We ran r²SCAN on cubic SrMoS3 [Pm-3m] (at 3 GPa) and found that its volume per atom is 21 Å³/atom.